Calculated properties

We ran GGA-PBEsol on tetragonal Si2WZr2 (space group P4/mbm, No. 127) and found that its formation enthalpy is -0.8 eV per atom.
We ran HSEsol on Pd5PbGe (space group P4/mmm) and found that its density of states N(E) averaged over approximately EF ± 0.2 eV is 0.136 states/eV per atom, its Hill shear modulus is 62.63 GPa, its Young's modulus (Voigt–Reuss–Hill average) is 167.3 GPa, its elastic stiffness constant C11 is 232.0 GPa, its elastic stiffness constant C12 is 158.9 GPa and its elastic stiffness constant C13 is 125.3 GPa.